Calculated properties

crystal & space group & method & bulk modulus B0 [GPa] \\
\hline
Sr2NiWO6 & I4/m & DFT-r2SCAN & 155 \\
Al3 Ir4 Li1 & I4/mmm, tetragonal & r2SCAN+rVV10 & 233 \\
LiCu2Al & Fm-3m & DFT-r2SCAN & 99 \\
orthorhombic perovskite terbium cobaltite & - & r2SCAN+U & 220 \\
RbKHf6Ti9C12O6 & P-31m & DFT-r2SCAN & 162 \\
Ir1 Ni2 Re3 & Pmma, orthorhombic & DFT-r2SCAN & 343 \\
W4Co15 & P63/m & DFT-r2SCAN & 224 \\
double perovskite La2NiOsO6 & - & DFT-r2SCAN & 170 \\
Ca1 Pb1 S2 & P4/mmm, tetragonal & r2SCAN+rVV10 & 61 \\
calcium thiocyanate & C2/c, monoclinic & r2SCAN+rVV10 & 37 \\
nickel diphosphide & C2/c, monoclinic & DFT-r2SCAN & 134 \\
Cu1 Mo3 S4 & P-1, triclinic & DFT-r2SCAN & 92 \\
B4 Co2 V1 & Immm, orthorhombic & DFT-r2SCAN & 311 \\
Cu1 O2 Ti4 & P6_3/mmc, hexagonal & DFT-r2SCAN & 177 \\
TiSn6O8 & I-4 & r2SCAN+rVV10 & 26 \\
Be1 Te4 Y2 & Pnma, orthorhombic & r2SCAN+rVV10 & 46 \\
As8 In2 Th9 & R-3m, rhombohedral & DFT-r2SCAN & 100 \\
Cu6 O8 Y1 & Fm-3m, cubic & DFT-r2SCAN & 144 \\
Fe5 H9 O49 Pb1 S12 & P1, triclinic & r2SCAN+U+rVV10 & 25 \\
copper selenate & P-1, triclinic & r2SCAN+U+rVV10 & 60 \\
Fe2Zn & C2/m & DFT-r2SCAN & 139 \\
As1 Ca1 Sn1 & P4/nmm, tetragonal & DFT-PBEsol & 46 \\
CaNiO3 & Pnma & DFT-r2SCAN & 182 \\
N4 Ta9 & R-3m, rhombohedral & DFT-r2SCAN & 287 \\